DFT results

SiO2 with the STF topology at 252 K and 8 bar by PBE-D3(BJ) → relative energy (quartz form = 0) 10.8 kJ/mol per T
CAN-type AlPO4 at 351 K and 3.7 bar by PBE-D3(BJ) → relative energy (quartz form = 0) 10.4 kJ/mol per T
ATS-structured BPO4 at a temperature of 412 K and a pressure of 3 bar by PBE-D3(BJ) → relative energy (quartz form = 0) 2.84 kJ/mol per T
cancrinite-type GaPO4 at 2 bar and 365 K by PBE-D3(BJ) → relative energy (quartz form = 0) 10.3 kJ/mol per T